Q: What does r2SCAN give for Cu2BaGeS4 [#152]?
A: The total magnetic moment per atom is 0.0 μB per atom.